First-principles data

r²SCAN with HSE06 band edges run on c-BN, interstitial oxygen atom (remark: a lower state may be missing) finished: highest stable charge = 1 e
HSE06 run on zinc-blende BP (F-43m), interstitial Co (remark: a lower state may be missing; this method missed its lab check) finished: highest stable charge = 1 e
DD-RSH-CAM run on cubic Y₂O₃ (No. 206), vanadium replacing yttrium, at the 24d position, 6 × O at ⟨d⟩ = 2.28 Å (remark: a further charge may be stable; this method missed its lab check) finished: highest stable charge = 2 e
HSE06 run on rhombohedral YOF, phosphorus replacing yttrium (remark: a further charge may be stable) finished: highest stable charge = 2 e, lowest stable charge = 0.00 e
HSE06 run on tetragonal rutile SnO₂, tantalum replacing tin (remark: a further charge may be stable; this method missed its lab check) finished: highest stable charge = 1 e, lowest stable charge = 0.00 e
DD-RSH-CAM run on In3AlAs4 (P-43m), Mg on In's site, an ordered alloy (remark: this method missed its lab check) finished: highest stable charge = 0.00 e, lowest stable charge = -1 e
HSE06 run on alpha-GeTe (No. 160), aluminum replacing germanium (remark: this method missed its lab check) finished: highest stable charge = 1 e, lowest stable charge = -1 e
HSE06 run on zinc-blende GaP (F-43m), Ru on Ga's site finished: highest stable charge = 1 e
DD-RSH-CAM run on wurtzite InN (P63mc), B on N's site (remark: this method missed its lab check) finished: highest stable charge = 2 e, lowest stable charge = 0.00 e
HSE06 run on ZnO, interstitial magnesium atom (remark: a further charge may be stable; a lower state may be missing; this method missed its lab check) finished: highest stable charge = 2 e, lowest stable charge = 0.00 e
DD-RSH-CAM run on 3C-SiC, interstitial chlorine atom (remark: a lower state may be missing; this method missed its lab check) finished: highest stable charge = 1 e, lowest stable charge = 0.00 e
DD-RSH-CAM run on wurtzite CdS (No. 186), molybdenum replacing cadmium finished: highest stable charge = 2 e, lowest stable charge = 0.00 e